1. zinc blende ZnS with Cd on 50% of the cation sites, stress-free, one quasi-random Zn24Cd24S48 cell: LDA (remark: not checked against measurements) lattice constant a 5.522 Å
2. rock salt AlN with Mg on 25% of the cation sites and Sn on 25% of the cation sites, stress-free, one quasi-random Al24Mg12Sn12N48 cell: LDA (remark: not checked against measurements) lattice constant a 4.238 Å
3. rock-salt GaN co-doped with 12.5 at.% Li and 25 at.% Hf (cation basis), unstressed, disorder represented by a single Ga$_{30}$Hf$_{12}$Li$_6$N$_{48}$ quasirandom cell: r²SCAN (remark: not checked against measurements) lattice constant a 4.398 Å
4. zb-AlN supercell whose cation sublattice is 4.17% silicon and whose anion sublattice is 4.17% carbon, unstressed, disorder represented by a single Al$_{46}$Si$_2$C$_2$N$_{46}$ quasirandom cell: PBEsol (remark: not checked against measurements) lattice constant a 4.377 Å